Task: estimate the DFT-PBEsol result for a (111)-oriented surface of Ra₂Sn (space group Fm3̄m, #225) (film thickness 4.9 Å).
Answer: work function 2.22 eV

Q: What does PBEsol+D3(BJ) give for a 2D slab of AgSb₂Te₄ (space group R3̄m, #166) (2L)?
A: The work function is 4.82 eV.

Task: estimate the BEEF-vdW result for a (100)-oriented surface of plutonium ditelluride (space group P4/nmm, #129) (film thickness 10.9 Å).
Answer: work function 4.96 eV

Q: What does DFT-HSE06 give for a (010)-oriented surface of SrLa₅Au₆ (space group Cmmm, #65) (film thickness 7.9 Å)?
A: The work function is 2.83 eV.

Q: What does DFT-PBEsol give for a (111)-oriented surface of Ni₂As (space group Fm3̄m, #225) (film thickness 15.6 Å)?
A: The work function is 4.79 eV.

Q: What does DFT-PBEsol give for a (100)-oriented surface of ScRhAu₂ (space group I4/mmm, #139) (film thickness 3.9 Å)?
A: The work function is 4.32 eV.

Q: What does DFT-PBEsol give for the (11-20) surface of MgMoN2 (space group P63/mmc) (5.8 Å film)?
A: The work function is 3.54 eV.

Task: estimate the DFT-HSE06 result for a (110)-oriented surface of Zr₅Zn₄Ga (space group P4/mmm, #123) (film thickness 8.7 Å).
Answer: work function 3.89 eV

Task: estimate the DFT (LDA) result for the (110) surface of Ta4WMo (space group P4/mmm) (4.5 Å film).
Answer: work function 4.82 eV

Q: What does TASK give for a Bi substitutional on Sn in a sheet of Sn₂GeS₂Se₄ (25% Bi-doped) (remark: doubtful)?
A: The work function is 6.12 eV.

Task: estimate the DFT-HSE06 result for a (010)-oriented surface of AgCu₅ (space group Cmmm, #65) (film thickness 10.9 Å).
Answer: work function 4.38 eV

Task: estimate the PBEsol+SOC result for a (110)-oriented surface of rock-salt americium phosphide (film thickness 11.9 Å).
Answer: work function 3.25 eV